DFT results

SnNiPt2 in #123 | r2SCAN | unscreened plasma energy of the conduction electrons: 2.05 eV | minimum unscreened ħω_p over polarizations: 1.82 eV | position of the lowest plasmon resonance: 14.45 eV | plasmonic figure of merit −ε′/ε″ at 633 nm: 0.10 | fraction of incident sunlight absorbed by an opaque specimen: 38 % | luminous transmittance T_lum for a 10 nm thin film: 14 %
ZnRuNiGe in #216 | r2SCAN | unscreened plasma energy of the conduction electrons: 5.21 eV | position of the lowest plasmon resonance: 19.99 eV | plasmonic figure of merit −ε′/ε″ at 633 nm: 0.10 | fraction of incident sunlight absorbed by an opaque specimen: 44 % | luminous transmittance T_lum for a 10 nm thin film: 30 % | mean interband ε″ (800–2500 nm): 26
Sc4Ag3In2 in C2/m | r2SCAN | unscreened plasma energy of the conduction electrons: 2.76 eV | minimum unscreened ħω_p over polarizations: 2.54 eV | position of the lowest plasmon resonance: 11.94 eV | plasmonic figure of merit −ε′/ε″ at 633 nm: 0.02 | fraction of incident sunlight absorbed by an opaque specimen: 45 % | luminous transmittance T_lum for a 10 nm thin film: 28 %
Ga11ZnHf4 in #99 | r2SCAN | unscreened plasma energy of the conduction electrons: 4.63 eV | minimum unscreened ħω_p over polarizations: 3.21 eV | position of the lowest plasmon resonance: 15.14 eV | fraction of incident sunlight absorbed by an opaque specimen: 40 % | luminous transmittance T_lum for a 10 nm thin film: 11 % | spectral extent of optical hyperbolicity: 0.00 eV
AuCaSr in #107 | r2SCAN | unscreened plasma energy of the conduction electrons: 4.59 eV | position of the lowest plasmon resonance: 9.66 eV | plasmonic figure of merit −ε′/ε″ at 633 nm: 1.5 | fraction of incident sunlight absorbed by an opaque specimen: 33 % | luminous transmittance T_lum for a 10 nm thin film: 57 % | spectral extent of optical hyperbolicity: 0.00 eV
Sr2Pd3Sb2 in C2/m | r2SCAN | unscreened plasma energy of the conduction electrons: 3.52 eV | minimum unscreened ħω_p over polarizations: 1.70 eV | position of the lowest plasmon resonance: 12.59 eV | fraction of incident sunlight absorbed by an opaque specimen: 52 % | luminous transmittance T_lum for a 10 nm thin film: 37 % | spectral extent of optical hyperbolicity: 0.21 eV
NbMn2Ni9 in P4/mmm | r2SCAN | unscreened plasma energy of the conduction electrons: 3.38 eV | minimum unscreened ħω_p over polarizations: 2.37 eV | fraction of incident sunlight absorbed by an opaque specimen: 36 % | luminous transmittance T_lum for a 10 nm thin film: 12 % | spectral extent of optical hyperbolicity: 0.00 eV | mean interband ε″ (800–2500 nm): 52
delta′-dititanium nitride | r2SCAN | unscreened plasma energy of the conduction electrons: 3.09 eV | minimum unscreened ħω_p over polarizations: 2.72 eV | position of the lowest plasmon resonance: 14.98 eV | plasmonic figure of merit −ε′/ε″ at 633 nm: 0.01 | fraction of incident sunlight absorbed by an opaque specimen: 43 % | luminous transmittance T_lum for a 10 nm thin film: 23 %